First-principles data

Within transition-state theory on r2SCAN+rVV10, the reaction HfCp2Me2 → Hf(C5H5)2Me* + Me* (HfCp2Me2 = bis(cyclopentadienyl)dimethylhafnium) at a full inhibitor layer of butanal (bound by butanal → C4H7O* + ½ H2; 4.0 per nm²) on clean tungsten (110) surface (1.48 nm² cell, gas at 10 Pa) (remark: not checked against measurements; a product has no bond to the surface, and might desorb; from a constrained structure, not a true saddle; other bonds change too; the inhibitors move aside, over an unknown barrier; the top may be a constrained point on the way into the layer; with estimated vibrations) is found to have a log10(k<sub>rev</sub>/s⁻¹) at 250 °C of -5.4.
Within transition-state theory on optB88-vdW//r2SCAN+rVV10, the reaction [C2H3O2]* + HfCl4 → Cl* + [C2H3O2]HfCl3* at a full inhibitor layer of acetic acid (bound by AcOH + OH* → C2H3O2* + H2O; 6.7 per nm²), less one molecule per cell, on a-HfO<sub>2</sub> (6.7 OH/nm²) (1.19 nm² cell, gas at 10 Pa) (remark: not checked against measurements; an unconfirmed saddle; in the adsorbed product the ligand only bridges to the surface; one patch of a glass that a learned potential made; with estimated vibrations) is found to have a log10(k<sub>rev</sub>/s⁻¹) at 250 °C of 2.1.
The reaction N-H* + HfCp(NMe2)3 → N-Hf(C5H5)(NMe2)2* + HNMe2 (HfCp(NMe2)3 = (cyclopentadienyl)tris(dimethylamido)hafnium) on amorphous Si<sub>3</sub>N<sub>4</sub> with F and NH surface densities of 4.3 and 4.3 nm⁻², respectively (1.16 nm² cell, gas at 10 Pa) was studied in transition-state theory on rev-vdW-DF2//r2SCAN+rVV10 (remark: this method missed its lab check on sticking probabilities; crowded by its periodic images; its edge-sharing tetrahedra may be unusually reactive; one patch of a glass that a learned potential made; other bonds change too; the slab has a lower form), where its log10(k<sub>rev</sub>/s⁻¹) at 250 °C equals 4.8 and its log10 of the reactive sticking coefficient at 250 °C equals -8.1.
The reaction [C2H3O2]* + WCl5 → Cl* + [C2H3O2]WCl4* at a full inhibitor layer of acetic acid (bound by AcOH → C2H3O2* + ½ H2; 5.6 per nm²) on bare TiN(100) (1.78 nm² cell, gas at 10 Pa) was studied in transition-state theory on r2SCAN+rVV10 (remark: not checked against measurements; an unconfirmed saddle; each molecule is taken to wait as the bound ion; in the adsorbed product the ligand only bridges to the surface; with estimated vibrations), where its log10(k<sub>rev</sub>/s⁻¹) at 400 °C equals 10.9.
The reaction Hf(NMe2)4 → C8H23HfN4* + H* (by C-H scission; Hf(NMe2)4 = tetrakis(dimethylamido)hafnium) at a full inhibitor layer of pivalic acid (bound by tBuCOOH → C5H9O2* + ½ H2; 3.4 per nm²) on clean copper (111) surface (1.48 nm² cell, gas at 10 Pa) was studied in transition-state theory on r2SCAN+rVV10 (remark: not checked against measurements; a product has no bond to the surface, and might desorb; the inhibitors move aside, over an unknown barrier; with estimated vibrations), where its log10(k<sub>rev</sub>/s⁻¹) at 250 °C equals 8.6.
The reaction Ta(NMe2)5 → C10H29N5Ta* + H* (by C-H scission; Ta(NMe2)5 = pentakis(dimethylamido)tantalum) at a full inhibitor layer of acetic acid (bound by AcOH → C2H3O2* + ½ H2; 7.6 per nm²), less one molecule per cell, on clean ruthenium (0001) surface (1.57 nm² cell, gas at 10 Pa) was studied in transition-state theory on r2SCAN+rVV10 (remark: not checked against measurements; a product has no bond to the surface, and might desorb; with estimated vibrations), where its log10(k<sub>rev</sub>/s⁻¹) at 250 °C equals 3.1.
Within transition-state theory on optB88-vdW//r2SCAN+rVV10, the reaction OH* + BuCCH → C6H9* + H2O (BuCCH = 1-hexyne) on a-Al<sub>2</sub>O<sub>3</sub> (7.2 OH/nm²) (1.11 nm² cell, gas at 10 Pa) (remark: r2SCAN+rVV10 missed its lab check on sticking probabilities; one patch of a glass that a learned potential made; the slab has a lower form) is found to have a log10(k<sub>rev</sub>/s⁻¹) at 250 °C of 12.6 and a log10 of the reactive sticking coefficient at 250 °C of -14.7.
The reaction WF6 → WF5* + F* on clean molybdenum (110) surface (1.12 nm² cell, gas at 10 Pa) was studied in transition-state theory on optB88-vdW//r2SCAN+rVV10 (remark: r2SCAN+rVV10 missed its lab check on sticking probabilities; a higher saddle may lie on the way; a lower path may exist), where its log10(k<sub>rev</sub>/s⁻¹) at 250 °C equals 4.4.
Within transition-state theory on r2SCAN+rVV10, the reaction O-H* + Ru(acac)2(CO)2 → O-Ru(acac)(CO)2* + Hacac (Ru(acac)2(CO)2 = bis(acetylacetonato)dicarbonylruthenium) at a full inhibitor layer of (dimethylamino)trimethylsilane (bound by SiMe3(NMe2) + H* → SiC3H9* + C2H7N; 2.8 per nm²), less one molecule per cell, on a-SiO<sub>2</sub> (4.1 OH/nm²) (1.45 nm² cell, gas at 10 Pa) (remark: not checked against measurements; from a constrained structure, not a true saddle; one patch of a glass that a learned potential made; the slab has a lower form; the top may be a constrained point on the way into the layer; with estimated vibrations) is found to have a log10(k<sub>rev</sub>/s⁻¹) at 250 °C of 5.4 and a log10 of the reactive sticking coefficient at 250 °C of -15.8.
Within transition-state theory on rev-vdW-DF2//r2SCAN+rVV10, the reaction Hf(NMe2)4 → C8H23HfN4* + H* (by C-H scission; Hf(NMe2)4 = tetrakis(dimethylamido)hafnium) at a full inhibitor layer of acetic acid (bound by AcOH → C2H3O2* + ½ H2; 6.8 per nm²) on bare Co(0001) (1.47 nm² cell, gas at 10 Pa) (remark: not checked against measurements; a product has no bond to the surface, and might desorb; the inhibitors move aside, over an unknown barrier; with estimated vibrations) is found to have a log10(k<sub>rev</sub>/s⁻¹) at 250 °C of 4.3.